[LAK on r2SCAN geometries] amorphous oxide with a metal composition of In:Ga:Zn = 1:3:2, O atom (bonded to 3 Ga and 1 Zn; 2.67 Å from the defect) at interstitial H (charge +1; as a hydroxyl; nearest metals Ga at 2.3 Å, Ga at 2.4 Å, Zn at 2.5 Å, Zn at 2.9 Å and Ga at 3.1 Å) (remark: such values missed their lab check; a learned potential made the glass; includes a lasting rearrangement of the glass): C_Q(¹⁷O) = 2.45 MHz